Simulation summary

gas-phase reaction Ru(cyclo[CHCHCHCHN])(EtCp) + Si(NH2)4 → Ru(cyclo[CHCHCHCHN])(NH2) + Si(NH2)3(cyclo[C(CH2CH3)CHCHCHCH]), second reactant: a molecular model of an amino group; surface modeled: silicon nitride by transition-state theory with Eckart tunneling on ωB97M-V//ωB97X-D3(BJ) (remark: not checked against measurements) -> log10 of the high-pressure-limit rate constant (cm³ molecule⁻¹ s⁻¹) at 100 °C -57.7, log10 of the high-pressure-limit rate constant (cm³ molecule⁻¹ s⁻¹) at 200 °C -47.3, log10 of the high-pressure-limit rate constant (cm³ molecule⁻¹ s⁻¹) at 300 °C -41.6, log10 of the high-pressure-limit rate constant (cm³ molecule⁻¹ s⁻¹) at 400 °C -37.8
GaN in P6₃mc, #186, (101̄0) cleavage with H occupying interstitial sites on the fracture plane, wurtzite structure, 12.09 H per nm² or 2 per primitive cell of the plane, neutral cell, cut between atomic planes 1.84 Å apart, with Ga and N outermost on both sides by r²SCAN (remark: the guests' form in the crystal is probably only metastable) -> unrelaxed separation energy at an opening displacement of 2.2 Å 1.501 J/m^2, ideal work of separation (rigid, fully separated) 1.653 J/m^2
zinc blende CdTe, Nb on the Cd site, net spin 1 μB at charge +2 and 2 μB at charge +1 by HISS + one-dimensional multiphonon theory with HSE06 coupling (remark: other routes probably dominate; depends on where the coupling is taken; such values missed their lab check badly, and real capture can be far faster) -> direct multiphonon hole capture cross-section at 300 K, charge state +1 1.1e-23 cm²
gaseous WCl2(NH2), name: amidodichlorotungsten by binary-encounter-Bethe (BEB) theory on G0W0 levels//ωB97X-D3(BJ) (remark: not checked against measurements) -> electron collisional ionisation rate coefficient in a Maxwellian plasma with kT_e = 2 eV 6.6e-16 m³/s, electron collisional ionisation rate coefficient in a Maxwellian plasma with kT_e = 3 eV 4.6e-15 m³/s, electron collisional ionisation rate coefficient in a Maxwellian plasma with kT_e = 5 eV 2.6e-14 m³/s, electron collisional ionisation rate coefficient in a Maxwellian plasma with kT_e = 10 eV 1.2e-13 m³/s
the reaction Al(Me-amd)(CH3)* → Al(Me-amd)* + CH3* on Al/Cu-terminated θ-CuAl2(101), Me-amd: N,N'-dimethylacetamidinate by harmonic transition-state theory on optB88-vdW//rev-vdW-DF2 (remark: the same calculation in rev-vdW-DF2 missed its lab check on barriers) -> log10(kf/s⁻¹) at 200 °C 5.7, log10(kf/s⁻¹) at 300 °C 7.1, log10(kf/s⁻¹) at 400 °C 8.0, common logarithm of the rate constant of the back reaction in s⁻¹ per site, at 300 °C and unit coverages 10.1
gaseous CFClBr, name: bromochlorofluoromethyl radical by G0W0@ωB97X-D3(BJ)//ωB97X-D3(BJ) (remark: not checked against measurements) -> binding energy of occupied level 1, counted from the highest, with levels of like energy grouped 9.2 eV, binding energy of occupied level 2, counted from the highest, with levels of like energy grouped 11.6 eV, binding energy of occupied level 3, counted from the highest, with levels of like energy grouped 12.0 eV, binding energy of occupied level 4, counted from the highest, with levels of like energy grouped 13.0 eV, binding energy of occupied level 5, counted from the highest, with levels of like energy grouped 13.2 eV, binding energy of occupied level 6, counted from the highest, with levels of like energy grouped 14.0 eV
TiSi₂ in Cmcm, #63, one I atom captured by the Ti monovacancy, I next to 10 Si and 3 Ti, one Si atom moved from its own site to a site of Ti by PBEsol on rescaled r2SCAN geometries (remark: not checked against measurements; the lowest interstitial has a host atom off its site, which may take a high barrier to reach; the small cell strains the interstitial, raising its energy) -> Eb of interstitial I to the vacancy (no ZPE, Eb > 0 for attraction) 3.68 eV, vacancy trap binding energy for the iodine interstitial (attraction positive, r2SCAN ZPVE included) 3.68 eV
RuSi in Pm3̄m, #221, vacancy-mediated Ga diffusion, on Ru's site, paired with a vacancy of Ru by r²SCAN (remark: not checked against measurements; may not be converged with the cell's size) -> solute–vacancy binding energy (positive = attractive) 0.30 eV
Al₃Ni in Pnma, #62, N-vacancy pair (Nᵢ–Vac_Al), vacancy on the 8d Al site by r²SCAN (remark: not checked against measurements; a lower pair with a displaced host atom isn't counted; only metastable, as the same atoms are lower as a pair) -> E_f − E_f,min for N sites, Al-rich limit bounded by zero native defect formation energy 2.83 eV, E_f − E_f,min for N sites, Ni-rich limit bounded by zero native defect formation energy 1.37 eV, relative formation energy of N (most stable site = 0) at chemical potentials midway between the two limits 1.70 eV
two-Si-coordinated N dangling bond with extra H near the interface of Si₃N₄ and the polar faces of GaN, 4.6 Å into the amorphous Si3N4 from interface 2, the N face, (000-1), of GaN against Si3N4 by HSE (remark: one site in one model; shallow levels aren't counted; a lower structure may be missing; a form with H as a separate proton is probably lower) -> sole stable charge state within the GaN band gap 0.00 e
bare Cu2O(111), Cl atom (in C3H7Cl2Si; bonded to Si, and to Cu of the surface) of reacted Si(nPr)Cl3 (split into C3H7Cl2Si (on Cu and O) and Cl (on Cu)), coverage 0.81 per nm² by HSE06 ΔSCF on r2SCAN+rVV10 geometries (remark: not checked against measurements; another termination may be more stable; the surface is metastable, as it has a lower form; includes a rearrangement of the slab; other products may be lower) -> core-level Cl 2p3/2 binding-energy shift relative to Cl bonded to Si in gaseous Si(nPr)Cl₃ -0.50 eV
MoSi₂ in I4/mmm, #139, 0.2 at.% excess Mo by r2SCAN + dilute-defect thermodynamics (remark: this method missed its lab check on diffusion in compounds; a lower path may exist; uses lower magnetic states in which it wasn't relaxed; may not be converged with the cell's size) -> c-axis effective activation energy for diffusion mediated by Mo vacancies at 300 °C, E_f + Em 12.79 eV, Ea = E_f + Em for diffusion along [001] mediated by Mo antisite-vacancy pairs at 300 °C, effective value 3.23 eV, effective diffusion activation energy parallel to c at 300 °C, divacancy mechanism, including formation and migration terms 10.33 eV
gaseous SbCl3(OH2), name: aquatrichloroantimony by binary-encounter-Bethe (BEB) theory on Hartree-Fock orbitals with an ωB97M-V threshold (remark: this method missed its lab check) -> peak electron-impact TICS 15.2 Å²
substitutional Nb on the W site in amorphous W₃₆Si₁₄N₅₀, mean over sites by PBEsol on r2SCAN geometries (remark: not checked against measurements; a learned potential made the glass; sites were chosen for an easy hop of the host's atom) -> Eb(solute–V_W), neighbouring pair, positive for attraction 0.13 eV, Em (hop into adjacent W vacancy) 1.16 eV, Ea(vacancy hop) − Ea(W self-hop), from barrier difference minus vacancy binding -0.47 eV
zero-bias junction of w-Zn₀.₆₇Mg₀.₃₃O(0001) with Al-terminated NiAl(001) on both sides, 8 cation planes thick, ordered alloy with zigzag chains of the rarer cation, CsCl-type NiAl strained to fit the film, single domain by r2SCAN+rVV10 (remark: the same calculation in HSE06 missed its lab check; an interface reacted; sensitive to the k-mesh; carriers spilled into the film in r2SCAN+rVV10, so barriers and fields reflect a pinned band edge, not the interface) -> electron SBH at the interface on the tail side of the polarization vector -0.59 eV, EC − EF at the interface that the polarisation points towards -0.15 eV, hole barrier Φh at the interface with negative bound polarization charge 2.73 eV, Schottky barrier for holes ΦBp (P toward the contact) 2.29 eV
(100)-oriented Si slab with a 2×1 reconstruction and every dimer atom singly terminated by H, one impact of a neutral 50 eV Ar atom, incident at 75° from the normal, on a line that passes 1.61 Å from H 1.4 Å above the top and 0.75 Å from H 1.4 Å above the top, slab at 0 K, depths below the host's highest atom, negative above it by r2SCAN molecular dynamics (remark: one trajectory, not a mean) -> depth of the incident particle at 175.3 fs -4.45 Å